Simulation summary

## InSb2Zn2 (Fmm2)
LDA results
remark: doubtful: it includes the strain energy of another functional's geometry
enthalpy of formation: 0.1 eV/atom

## CrCs3O8 (I-42m)
r²SCAN results
enthalpy of formation: -1.3 eV/atom

## In4LuNi2Y (Amm2)
HSE06 results
enthalpy of formation: -0.5 eV/atom

## WNi2Ga (P4/mmm)
GGA-PBEsol results
enthalpy of formation: -0.2 eV/atom